Calculated properties

Crystal  Space group  System  Theory  Result
cubic TiS2  Fd-3m  -  r²SCAN  mean voltage with Li down to 0.05 V 1.14 V; capacity for Li down to 0.05 V 957 mAh/g; change of volume with Li down to 0.05 V 84 %
Fe2MnSi  Fm-3m  (331) surface  r²SCAN  work function 4.24 eV
Sc2TeS2  Immm  -  r2SCAN+rVV10  shear modulus 34 GPa; Young's modulus 85 GPa
SrYScTe4  P2/m  -  r2SCAN+rVV10  bulk modulus 36 GPa